DFT results

When an O atom (bonded to 2 In and 2 Ga; 3.47 Å from the defect) at interstitial H (charge +1; as a hydroxyl; nearest metals Ga at 2.5 Å, Ga at 2.6 Å, Ga at 2.8 Å, Ga at 2.9 Å and In at 3.1 Å) in amorphous In-Ga oxide (In:Ga = 1:2) is calculated with HSE06 on r2SCAN geometries (remark: such values missed their lab check; a learned potential made the glass; includes a lasting rearrangement of the glass), the ¹⁷O C_Q is 3.14 MHz. We ran DFT-PBEsol on Ti in place of Si at the CSL interface of tetragonal MoSi2(110) with β-Si3N4(0001) (1 solute per 0.53 nm², 3:1 surface unit cell match, twist angle 29.9°, Si3N4 strain 3.1% and 2.8%) (remark: the same calculation in r2SCAN missed its lab check; an idealized interface, with no sites tried inside the Si3N4; the fracture surfaces are metastable; includes a transfer of charge that parted faces wouldn't have) and found that its Rice-Wang strengthening energy per solute atom (positive = strengthening, negative = embrittling), solute remaining on the Si3N4 surface is 0.93 eV.